HSE06+SOC run on yttrium pyrogermanate (C2/m), conduction electrons finished: thermoelectric power at 900 K and a carrier density of 1e+18 cm⁻³ = -535 μV K⁻¹, thermoelectric power at 900 K and a carrier density of 1e+19 cm⁻³ = -338 μV K⁻¹, thermoelectric power at 900 K and a carrier density of 1e+20 cm⁻³ = -156 μV K⁻¹
r2SCAN+SOC run on Nb-Pt-Ga compound NbPtGa (F-43m), conduction electrons (remark: The undoped crystal's own electrons and holes change the coefficient by 10 μV/K or more up to 10¹⁸ per cm³ at 600 K and up to 10¹⁹ at 900 K, and the second set's often at heavier doping and lower temperature too. Those values hang on the gap, and on giving electrons and holes the same relaxation time. HSE06 gives these bands a gap of 0.92 eV) finished: thermoelectric power at 900 K and a carrier density of 1e+18 cm⁻³ = -135 μV K⁻¹, thermoelectric power at 900 K and a carrier density of 1e+19 cm⁻³ = -336 μV K⁻¹, thermoelectric power at 900 K and a carrier density of 1e+20 cm⁻³ = -198 μV K⁻¹, thermoelectric power at 900 K and a carrier density of 1e+21 cm⁻³ = -84 μV K⁻¹
r2SCAN+SOC run on Ba(NH3)(BH4)2 (Pnma), conduction electrons finished: thermoelectric power at 900 K and a carrier density of 1e+18 cm⁻³ = -760 μV K⁻¹, thermoelectric power at 900 K and a carrier density of 1e+19 cm⁻³ = -562 μV K⁻¹, thermoelectric power at 900 K and a carrier density of 1e+20 cm⁻³ = -363 μV K⁻¹, thermoelectric power at 900 K and a carrier density of 1e+21 cm⁻³ = -163 μV K⁻¹
HSE06+SOC run on phosphenic fluoride (P212121), conduction electrons finished: thermoelectric power at 900 K and a carrier density of 1e+18 cm⁻³ = -566 μV K⁻¹, thermoelectric power at 900 K and a carrier density of 1e+19 cm⁻³ = -369 μV K⁻¹, thermoelectric power at 900 K and a carrier density of 1e+20 cm⁻³ = -183 μV K⁻¹